DFT (PBEsol) gives In3Hf4O12 [R3] a bulk modulus B0 of 188 GPa. DFT (r2SCAN) predicts that tetragonal Al3YZr8 [No. 123] has a bulk modulus B0 of 92 GPa.